Computed values

pyrochlore Ir2La2O7, neutral Vac_La defect, La-rich growth conditions by DFT-r2SCAN → defect formation energy without geometry optimisation 9.97 eV, net moment change 0.6 μ_B
BaSi4O9 [P-6c2], neutral Ba vacancy, Ba-rich by DFT-r2SCAN → defect formation energy without geometry optimisation 11.84 eV, net moment change 0.0 μ_B
Au3Bi4Pr3 [I-43d, no. 220], neutral Vac_Pr defect, Pr-rich growth conditions by r2SCAN+rVV10 → defect formation energy without geometry optimisation 4.83 eV
Bi4Ti3O12 [Pc], neutral O vacancy, site 2a at 0.08 0.01 0.32, O-rich by DFT-r2SCAN → defect formation energy without geometry optimisation 4.28 eV, net moment change 0.0 μ_B
In3Yb [Pm-3m, no. 221], neutral Vac_Yb defect, Yb-rich growth conditions by DFT-r2SCAN → defect formation energy without geometry optimisation 2.45 eV, net moment change 0.0 μ_B
Pd3S4Y [Pm-3n, no. 223], neutral Vac_Pd defect, Pd-rich growth conditions by DFT-r2SCAN → defect formation energy without geometry optimisation 0.88 eV, net moment change 0.0 μ_B
Mg15O16Zn [P4/mmm, no. 123], neutral Vac_O defect, 4k position, fractional coordinates 0.25, 0.25, 0.5, O-rich chemical potentials by DFT-r2SCAN → defect formation energy without geometry optimisation 6.90 eV, net moment change 0.0 μ_B
Ge2N2O [Cmc21, no. 36], neutral Vac_O defect, O-rich growth conditions by DFT-r2SCAN → defect formation energy without geometry optimisation 4.30 eV, net moment change 0.0 μ_B